First-principles data

formula & space group & system & theory & remark & result \\
\hline
WPt2(001) slab & Cmcm & 4.5 Å thick film & WC & - & computed band gap Eg 0.0 eV \\
Ca2ZnSn & P4/mmm & neutral Ca antisite on the Sn site, 32-atom supercell & vdW-DF2 & - & density of states within about 0.4 eV of the Fermi energy 0.477 states/eV per atom \\
Y4Rh2Au & - & (10-11)-oriented slab, ~12 Å thick, indexed on the ordered crystal's axes, outermost Y replaced by Lu & PBEsol & - & work function 3.2 eV \\
Ca2Cu3Zn & Fmmm & neutral Zn vacancy, 36-atom supercell & PBEsol & - & density of states within about 0.4 eV of the Fermi energy 0.459 states/eV per atom \\
Pt7Sn & Fm-3m & substitutional Ir impurity at the Pt site (next to 12 Pt), 1 out of 28 & PBEsol & - & density of states within about 0.4 eV of the Fermi energy 0.972 states/eV per atom \\
Mg2CdZn2Se5 & Imm2 & substitutional Sb impurity at the Se site (next to 3 Mg and 1 Zn), dopant: Sb, 2.86% & HSE06 & doubtful & computed widest DOS gap near the Fermi level EF 1.190 eV \\
La5Ag2Sb & I4/mcm & - & MS1 & - & density of states within about 0.4 eV of the Fermi energy 1.194 states/eV per atom \\
Zr2Ta3Ge4(010) slab & P2_1/c & 10.4 Å thick film & HSE06 & - & work function 3.6 eV \\